Calculations on wurtzite Al0.83Sc0.17N doped with 4.17% Lu on the cation sites (cell and ions relaxed to zero stress, single Al38Sc8Lu2N48 SQS cell) with r2SCAN+rVV10 (remark: not checked against measurements) yield a lattice constant a of 3.204 Å and a lattice constant c of 5.024 Å. Calculations on layered hexagonal AlN (layers constrained to be planar) with 16.7% of all cations replaced by B, exclusively in alternate basal planes (Al40B8N48 supercell, zero stress) with DFT (PBEsol) (remark: not checked against measurements) yield a lattice constant a of 3.214 Å and a lattice constant c of 4.219 Å.